First-principles data

r2SCAN (on a learned potential's structures, which DFT didn't relax again where its forces were small, with any size correction from that potential's own relaxations) gives orthorhombic CaTiO3 [Pnma] (ion: H, by: interstitial, directions: 3) a 3D percolation barrier for interstitial H migration of 0.458 eV.
r²SCAN gives the (331) surface of Ti2Ir6B [Fm-3m] a specific surface energy of 2.85 J/m².
r2SCAN+rVV10 predicts that Sc4Bi3Te [Cmmm] has a calculated energy band gap of 0.00 eV.
HSE06 predicts that Sr16MnCr7Sb8O48 [I4/m] has a net magnetic moment μ of 0.01 μB per atom.
r²SCAN gives PbTiO3 [Amm2] a formation enthalpy of -2.53 eV per atom. As measured, PbTiO3 (P4mm) has a formation enthalpy of -1195 kJ/mol (298 K).
the study of a defect (r2SCAN+rVV10, against HSE06's band edges) gives the O interstitial (O_{i}) in Cs2In2Sb3 [P21/c] a mid-gap defect formation energy in the most favourable chemical-potential limit of 0.58 eV and an energy to form the interstitial from its elemental reservoir at a mid-gap Fermi level of -2.24 eV.
RPA, on RPBE's structures gives a (010)-oriented Sc2Ni2Pb surface [Cmmm] (sites: 1) a RPA adsorption energy of H of -0.88 eV.
HSE06 gives Dy6MoO12 [R-3] a formation enthalpy of -3.38 eV per atom.